Calculated properties

- AlPdCaSi$_{2}$ (100) surface (I$\bar{4}$m2), thickness t = 6.1 Å: N12 surface energy γ 1.40 J m-2
- Pd$_{4}$Sc$_{2}$LaMg (11$\bar{2}$0) surface (R$\bar{3}$m), thickness t = 9.1 Å: GGA-PBEsol surface energy γ 1.25 J m-2